DFT results

Formula	Space group	Theory	Remark	ΔE_mix vs. I4/mmm Sc₈In and I4/mmm Hf₈In [meV per atom]
Hf₃Sc₅In	Imm2, orthorhombic	DFT (LDA)	doubtful: it includes the strain energy of another functional's geometry	37.50